Computed values

We ran optB86b-vdW on In5P8S5 [No. 5] and found that its density is 3.70 g/cc and its E_compound − E_competing phases is 41 meV per atom.

We ran DFT-r2SCAN on Ge2S3 [No. 162] and found that its density is 3.08 g/cc, its E_compound − E_competing phases is 11 meV per atom and its energy of cohesion is 3.67 eV per atom.

We ran DFT-r2SCAN on NiTi2Te4 [No. 12] and found that its density is 5.91 g/cc, its E_compound − E_competing phases is 8 meV per atom, its energy of cohesion is 4.02 eV per atom and its Fermi-level density of states is 0.29 per eV per atom.

We ran DFT-PBEsol on BaTh(BO3)2 [R-3] and found that its density is 5.47 g/cc and its E_compound − E_competing phases is 69 meV per atom.

We ran DFT-r2SCAN on ScRh2Ga [No. 225] and found that its density is 9.00 g/cc, its E_compound − E_competing phases is -50 meV per atom, its energy of cohesion is 5.47 eV per atom and its Fermi-level density of states is 0.13 per eV per atom.

We ran r2SCAN+rVV10 on BiMnSbS4 [P21] and found that its density is 5.18 g/cc and its energy of cohesion is 3.60 eV per atom.

We ran DFT-r2SCAN on Hf18C12Te5 [P-62m] and found that its density is 11.86 g/cc, its E_compound − E_competing phases is 59 meV per atom, its energy of cohesion is 7.15 eV per atom and its Fermi-level density of states is 0.23 per eV per atom.

We ran DFT-r2SCAN on FeTe [No. 67] and found that its density is 5.70 g/cc, its E_compound − E_competing phases is -86 meV per atom and its energy of cohesion is 3.60 eV per atom. When FeTe (P4/nmm) is measured, the density is 6.8 g/cm³ and the cohesive energy is 650 kJ/mol (heats of formation).

When Fe5Co6Si [No. 71] is calculated with DFT-r2SCAN, the density is 8.09 g/cc, the E_compound − E_competing phases is 13 meV per atom, the energy of cohesion is 4.97 eV per atom and the Fermi-level density of states is 0.29 per eV per atom.

We ran r2SCAN+rVV10 on AlB3O6 [No. 194] and found that its density is 2.29 g/cc, its E_compound − E_competing phases is 87 meV per atom and its energy of cohesion is 6.66 eV per atom.

We ran r2SCAN+rVV10 on MgIn30TcSe40S8 [P1] and found that its density is 5.81 g/cc, its E_compound − E_competing phases is 86 meV per atom and its energy of cohesion is 3.38 eV per atom.

We ran DFT-PBEsol on LuRh2Pb [No. 225] and found that its density is 13.75 g/cc, its E_compound − E_competing phases is -4 meV per atom and its Fermi-level density of states is 1.22 per eV per atom.

When Er8AgAl7O24 [No. 2] is calculated with r2SCAN0, the density is 8.27 g/cc and the E_compound − E_competing phases is 58 meV per atom.

We ran DFT-r2SCAN on HfZrO4 [I-4m2] and found that its density is 6.51 g/cc and its energy of cohesion is 7.63 eV per atom.

We ran DFT-r2SCAN on W2MoAu2Si5 [No. 59] and found that its density is 11.42 g/cc, its E_compound − E_competing phases is 40 meV per atom, its energy of cohesion is 5.42 eV per atom and its Fermi-level density of states is 0.18 per eV per atom.

We ran DFT-r2SCAN on Li3CuGa4Si8O24 [No. 1] and found that its density is 3.97 g/cc, its E_compound − E_competing phases is 37 meV per atom and its energy of cohesion is 5.75 eV per atom.

We ran DFT-r2SCAN on Nb2Ni7 [No. 12] and found that its density is 9.26 g/cc, its E_compound − E_competing phases is 29 meV per atom, its energy of cohesion is 5.27 eV per atom and its Fermi-level density of states is 0.66 per eV per atom.

We ran DFT-r2SCAN on L1₂-ordered Pd3Ag and found that its density is 11.48 g/cc, its E_compound − E_competing phases is 10 meV per atom, its energy of cohesion is 3.82 eV per atom and its Fermi-level density of states is 0.96 per eV per atom.

When CoNi3Al4 [No. 229] is calculated with DFT-r2SCAN, the density is 6.07 g/cc, the E_compound − E_competing phases is -2 meV per atom, the energy of cohesion is 4.78 eV per atom and the Fermi-level density of states is 0.37 per eV per atom.

We ran DFT-r2SCAN on Hf4ZrC4N [No. 12] and found that its density is 11.57 g/cc, its E_compound − E_competing phases is 8 meV per atom, its energy of cohesion is 7.92 eV per atom and its Fermi-level density of states is 0.15 per eV per atom.

We ran DFT-r2SCAN on CaCu3Co4O12 [No. 204] and found that its density is 6.21 g/cc, its E_compound − E_competing phases is 12 meV per atom, its energy of cohesion is 4.60 eV per atom and its Fermi-level density of states is 0.48 per eV per atom.

We ran r2SCAN+rVV10 on MoIn26P26Cl [No. 160] and found that its density is 4.71 g/cc, its E_compound − E_competing phases is 93 meV per atom, its energy of cohesion is 3.42 eV per atom and its Fermi-level density of states is 0.06 per eV per atom.

When HfPt6Sn [No. 123] is calculated with DFT-r2SCAN, the density is 18.80 g/cc, the E_compound − E_competing phases is 12 meV per atom, the energy of cohesion is 6.23 eV per atom and the Fermi-level density of states is 0.22 per eV per atom.

We ran r2SCAN+rVV10 on Ba4Zn5As4O3 [No. 119] and found that its density is 6.11 g/cc, its E_compound − E_competing phases is 30 meV per atom and its energy of cohesion is 3.83 eV per atom.

We ran DFT-HSE06 on Cu8Mo3SO19F [No. 6] and found that its density is 4.34 g/cc and its E_compound − E_competing phases is 83 meV per atom.

We ran DFT-r2SCAN on Na3Bi(BO3)2 [No. 14] and found that its density is 4.54 g/cc, its E_compound − E_competing phases is 12 meV per atom and its energy of cohesion is 5.03 eV per atom.

We ran DFT-r2SCAN on CuS [R-3m] and found that its density is 4.54 g/cc, its E_compound − E_competing phases is 110 meV per atom, its energy of cohesion is 3.61 eV per atom and its Fermi-level density of states is 0.63 per eV per atom. Experiment gives CuS (P63/mmc) a cohesive energy of 668 kJ/mol (heats of formation). Experiment gives CuS (covellite, P63/mmc) a density of 4.7 g/cm³ (specific gravity).

We ran DFT-r2SCAN on Sr32RhSn16 [Im-3m] and found that its density is 3.91 g/cc, its E_compound − E_competing phases is 52 meV per atom and its energy of cohesion is 3.04 eV per atom.

When Ti7N8 [No. 123] is calculated with DFT-r2SCAN, the density is 4.94 g/cc, the energy of cohesion is 6.48 eV per atom and the Fermi-level density of states is 0.346 per eV per atom.

When Mo3NiGe3Si [No. 146] is calculated with DFT-r2SCAN, the density is 8.47 g/cc, the E_compound − E_competing phases is 162 meV per atom, the energy of cohesion is 4.85 eV per atom and the Fermi-level density of states is 0.49 per eV per atom.

We ran DFT-r2SCAN on ScTi4N5 [No. 71] and found that its density is 5.19 g/cc, its E_compound − E_competing phases is 13 meV per atom, its energy of cohesion is 6.64 eV per atom and its Fermi-level density of states is 0.37 per eV per atom.

When Ga3RhO6 [No. 14] is calculated with DFT-r2SCAN, the density is 6.30 g/cc, the E_compound − E_competing phases is 16 meV per atom and the energy of cohesion is 4.88 eV per atom.